DFT results

1. ZrF4 (β polymorph), (100) surface, reaction Zr* + 4 F* + 4 SiCl4(g) → Zr vacancy + ZrCl4(g) + 4 SiFCl3(g) at a top Zr atom (originally bonded to 6 F), 1.54 nm² surface cell: rev-vdW-DF2//r2SCAN+rVV10 (remark: r2SCAN+rVV10 missed its lab check on which materials etch) overall reaction energy per atom removed 1.53 eV
2. bulk solid LaF3 (P-3c1), etch reaction LaF3(s) + CH3COOH(g) → LaF2(CH3COO)(g) + HF(g): r2SCAN+rVV10 overall reaction energy per atom removed 4.36 eV
3. ScF3(100) surface at its five-coordinated site, reaction Sc* + 3 F* + 3 SiBr4(g) → Sc vacancy + ScBr3(g) + 3 SiFBr3(g) at a top Sc atom (originally bonded to 5 F), 1.62 nm² surface cell: RPBE//r2SCAN+rVV10 (remark: r2SCAN+rVV10 missed its lab check on which materials etch; the vacancy's form may be peculiar to r2SCAN+rVV10) overall reaction energy per atom removed 3.71 eV
4. amorphous Al2O3 with 7.2 F/nm², reaction Al* + 3 F* + 3 HBr(g) → Al vacancy + AlBr3(g) + 3 HF(g) at a top Al atom (originally bonded to 2 O and 2 F), 1.11 nm² surface cell: ωB97M-V//r2SCAN+rVV10 (remark: r2SCAN+rVV10 missed its lab check on which materials etch; one patch of a glass that a learned potential made; the surface is metastable, as it has a lower form) overall reaction energy per atom removed 3.81 eV
5. chlorinated monoclinic HfO2(-111), with 9.2 Cl per nm², reaction Hf* + 4 Cl* + 3 Hhfac(g) → Hf vacancy + HfCl(hfac)3(g) + 3 HCl(g) at a top Hf atom (originally bonded to 4 O and 3 Cl), 1.31 nm² cell: ωB97M-V//r2SCAN+rVV10 (remark: r2SCAN+rVV10 missed its lab check on which materials etch; includes the strain of a crowded layer; may include a rearrangement of the surface) overall reaction energy per atom removed 0.53 eV
6. α-AlF3(01-12) + 1 AlF3, reaction Al* + 3 F* + 2 HCl(g) → AlFCl2(g) + 2 HF(g) at the added Al atom (originally bonded to 5 F), 1.92 nm² surface cell: RPBE//r2SCAN+rVV10 (remark: r2SCAN+rVV10 missed its lab check on which materials etch) overall reaction energy per atom removed 2.22 eV
7. six-coordinated surface site of GaF3(01-12), reaction Ga* + 3 F* + 3 CH4(g) → Ga vacancy + Ga(CH3)3(g) + 3 HF(g) at a top Ga atom (originally bonded to 6 F), 2.01 nm² surface cell: RPBE//r2SCAN+rVV10 (remark: r2SCAN+rVV10 missed its lab check on which materials etch) overall reaction energy per atom removed 4.93 eV
8. bulk Cu (Fm-3m), etch reaction Cu(s) + CH3COOH(g) → Cu(CH3COO)(g) + 0.5 H2(g): rev-vdW-DF2//r2SCAN+rVV10 (remark: only r2SCAN+rVV10 has a lab check's verdict) overall reaction energy per atom removed 2.81 eV
9. SrF2(111) facet, reaction Sr* + 2 F* + 2 CH4(g) → Sr vacancy + Sr(CH3)2(g) + 2 HF(g) at a top Sr atom (originally bonded to 7 F), 1.29 nm² surface cell: ωB97M-V//r2SCAN+rVV10 (remark: r2SCAN+rVV10 missed its lab check on which materials etch) overall reaction energy per atom removed 12.38 eV
10. fluorinated β-Ga2O3(010), with 11.6 F per nm², reaction Ga* + 3 F* + THF(g) → Ga vacancy + GaF3(THF)(g) at a top Ga atom (originally bonded to 3 F and 2 O), 1.37 nm² cell: rev-vdW-DF2//r2SCAN+rVV10 (remark: not checked against measurements; the surface is metastable, as it has a lower form) overall reaction energy per atom removed 2.69 eV
11. fluorinated wz-ZnO(10-10), 11.9 F nm⁻², reaction Zn* + 2 F* + 2 Sn(acac)2(g) → Zn vacancy + Zn(acac)2(g) + 2 SnF(acac)(g) at a top Zn atom (originally bonded to 4 F and 1 O), 1.34 nm² surface cell: RPBE//r2SCAN+rVV10 (remark: r2SCAN+rVV10 missed its lab check on which materials etch; the surface is metastable, as it has a lower form) overall reaction energy per atom removed -0.25 eV
12. CuCl2(001) facet, reaction Cu* + 2 Cl* + 2 HI(g) → Cu vacancy + CuI2(g) + 2 HCl(g) at a top Cu atom (originally bonded to 4 Cl), 1.67 nm² surface cell: rev-vdW-DF2//r2SCAN+rVV10 (remark: r2SCAN+rVV10 missed its lab check on which materials etch; a lower magnetic state may exist; its electronic state is in doubt) overall reaction energy per atom removed 1.94 eV
13. amorphous HfF4, reaction Hf* + 4 F* + 3 Sn(acac)2(g) → Hf vacancy + HfF(acac)3(g) + 3 SnF(acac)(g) at a top Hf atom (originally bonded to 6 F), 1.39 nm² cell: r2SCAN+rVV10 (remark: this method missed its lab check on which materials etch; one site of one small amorphous model) overall reaction energy per atom removed 2.00 eV
14. InF3(01-12) facet, reaction In* + 3 F* + 2 Sn(acac)2(g) → In vacancy + InF(acac)2(g) + 2 SnF(acac)(g) at a top In atom (originally bonded to 6 F), 1.17 nm² surface cell: rev-vdW-DF2//r2SCAN+rVV10 (remark: r2SCAN+rVV10 missed its lab check on which materials etch) overall reaction energy per atom removed 2.72 eV
15. bulk In2O3 (Ia-3), etch reaction 1/2 In2O3(s) + 3 HCl(g) + pyridine(g) → InCl3(py)(g) + 1.5 H2O(g) (py = pyridine): r2SCAN+rVV10 overall reaction energy per atom removed -1.55 eV
16. fluorinated monoclinic ZrO2(-111), with 18.0 F per nm², reaction Zr* + 4 F* + Hhfac(g) → Zr vacancy + ZrF3(hfac)(g) + HF(g) at a top Zr atom (originally bonded to already come out onto the surface, 6.4 Å from its site, and has 6 F), in a rebuilt form of the surface, 1.33 nm² cell: rev-vdW-DF2//r2SCAN+rVV10 (remark: r2SCAN+rVV10 missed its lab check on which materials etch; the surface has many rebuilt forms, and lower ones may exist; the surface is metastable, as it has a lower form) overall reaction energy per atom removed 2.03 eV
17. bulk YF3 (Pnma), etch reaction YF3(s) + HCl(g) → YF2Cl(g) + HF(g): HSE06-D3(BJ)//r2SCAN+rVV10 (remark: only r2SCAN+rVV10 has a lab check's verdict) overall reaction energy per atom removed 4.44 eV
18. ZnF2(110), reaction Zn* + 2 F* + 2 Sn(acac)2(g) → Zn vacancy + Zn(acac)2(g) + 2 SnF(acac)(g) at a top Zn atom (originally bonded to 5 F), 1.65 nm² cell: ωB97M-V//r2SCAN+rVV10 (remark: r2SCAN+rVV10 missed its lab check on which materials etch) overall reaction energy per atom removed 2.40 eV
19. (110) face of alpha-PdCl2, reaction Pd* + 2 Cl* + 2 NH3(g) → Pd vacancy + PdCl2(NH3)2(g) at a top Pd atom (originally bonded to 4 Cl), 1.55 nm² surface cell: RPBE//r2SCAN+rVV10 (remark: not checked against measurements) overall reaction energy per atom removed -0.50 eV
20. CdF2(111) facet, reaction Cd* + 2 F* + SiCl4(g) → Cd vacancy + CdFCl(g) + SiFCl3(g) at a top Cd atom (originally bonded to 7 F), 1.50 nm² surface cell: ωB97M-V//r2SCAN+rVV10 (remark: r2SCAN+rVV10 missed its lab check on which materials etch) overall reaction energy per atom removed 3.32 eV
21. LiF(100), reaction Li* + F* + pyridine(g) → Li vacancy + LiF(py)(g) (py = pyridine) at a top Li atom (originally bonded to 5 F), 1.18 nm² cell: r2SCAN+rVV10 (remark: not checked against measurements) overall reaction energy per atom removed 3.21 eV
22. NiCl2(10-14) facet, reaction Ni* + 2 Cl* + 2 H(Me2amd)(g) → Ni vacancy + Ni(Me2amd)2(g) + 2 HCl(g) (Me2amd = N,N'-dimethylacetamidinate) at a top Ni atom (originally bonded to 5 Cl), 1.44 nm² surface cell: HSE06-D3(BJ)//r2SCAN+rVV10 (remark: r2SCAN+rVV10 missed its lab check on which materials etch) overall reaction energy per atom removed 3.87 eV
23. F-covered monoclinic HfO2(-111), 18.3 F atoms/nm², reaction Hf* + 4 F* + 4 HBr(g) → Hf vacancy + HfBr4(g) + 4 HF(g) at a top Hf atom (originally bonded to already come out onto the surface, 6.3 Å from its site, and has 6 F), for a reconstructed variant of the surface, lateral cell area 1.31 nm²: RPBE//r2SCAN+rVV10 (remark: r2SCAN+rVV10 missed its lab check on which materials etch; the surface has many rebuilt forms, and lower ones may exist; the surface is metastable, as it has a lower form) overall reaction energy per atom removed 1.97 eV